DFT results

compound  case  functional  remark  shortest Ge-Si bond distance [Å]  longest Ge–Si bond length [Å]  Ge–C bond length to the adsorbate [Å]
Cl:Si0.5Ge0.5(100)-(2×1) with both atoms of every dimer singly Cl-terminated  surface Ge atom (bonded to 3 Si, and to C of the adsorbate; 2.0 Å below the adsorbate-free surface's top heavy atom) beside reacted AlMe2(OiPr) (split into C4H10AlClO (with Cl from the slab, with no bond to the surface) and CH3 (on Ge)), surface coverage 0.82 nm⁻²  r2SCAN+rVV10  one random arrangement of the alloy; other products may be lower  2.40  2.45  1.96